r²SCAN predicts that Ta₄GaC₂S (#187) has a CIE 1976 lightness of 77, an a* value of 9, a CIELAB b* (+ yellow, − blue) of 5 and a chroma C* of 10. r²SCAN+rVV10 predicts that Fr₂KLuCl₆ (#225) has a Bader partial charge averaged over Fr sites of 0.90 e, a Bader partial charge averaged over K sites of 0.84 e, a Bader partial charge averaged over Lu sites of 2.13 e and a Bader partial charge averaged over Cl sites of -0.79 e. r²SCAN gives LaPt₂Ga₂ (#139) an absorption cross section per particle volume (C_abs/V) for a small sphere immersed in water, 400 to 700 nm of 27 μm²/μm³ and an absorption cross section per particle volume (C_abs/V) for a small sphere immersed in water, 700 to 1350 nm of 4.8 μm²/μm³. r²SCAN predicts that ScRh₂PtB (#123) has an interband part of Im ε(ω) at a photon energy of 3 eV of 17 and an interband part of Im ε(ω) at a photon energy of 5 eV of 7.8.